Simulation summary

| Compound | Case | Method | Remark | Transition level above valence band of 4H-SiC (-1/-2) [eV] |
|---|---|---|---|---|
| a C vacancy near the interface of nitrided SiO2 on the polar faces of 4H-SiC | 1.3 Å into the 4H-SiC from interface 1, the Si face, (0001), of 4H-SiC against nitrided SiO2, at a site bonded to 4 Si | r2SCAN | one site in one model; one charge is only metastable; the same calculation in HSE06 missed its lab check | 2.69 |